First-principles data

Pb2O3 [P21/c]
functional: DFT (r2SCAN)
computed smallest direct gap: 1.533 eV

CsNaLiAs [R3m, #160]
functional: hybrid DFT (HSE06)
lattice constant a: 4.768 Å
lattice constant c: 19.99 Å
density: 3.009 g/cm³
mean distance to the nearest neighbour: 2.981 Å

W2Cr3Mo [Amm2, #38]
functional: AM05
remark: doubtful: it includes the strain energy of another functional's geometry
formation energy: 0.1 eV per atom

Mn3SnGe2 [P6/mmm]
functional: vdW-DF-C09
density of states within about 0.2 eV of the Fermi level: 0.491 states/eV per atom
spin polarisation near the Fermi level: -24.57 %
largest spin moment on one atom: 2.002 μB

ZrHfNiSi3 [Amm2, #38]
functional: DFT-PBEsol
density of states within about 0.2 eV of the Fermi level: 0.576 states/eV per atom
shear modulus (Hill average): 62.08 GPa
Young's modulus (Hill average): 161.4 GPa
Poisson's ratio (Hill average): 0.300
longitudinal speed of sound in a polycrystal: 5.490 km/s
transverse speed of sound in a polycrystal: 2.934 km/s

ordered Mg0.75Cd0.25O [P-6m2, #187]
functional: BEEF-vdW
lowest optical phonon at the zone centre (negative if imaginary): 98.73 cm⁻¹

In3AsSb2 [Imm2, #44]
functional: DFT (r2SCAN)
lattice constant a: 4.534 Å
lattice constant b: 13.60 Å
lattice constant c: 6.398 Å
density: 5.580 g/cm³
mean distance to the nearest neighbour: 2.715 Å

Sr2PbGeO4 [Pmm2]
functional: DFT (r2SCAN)
formation energy: -2.1 eV per atom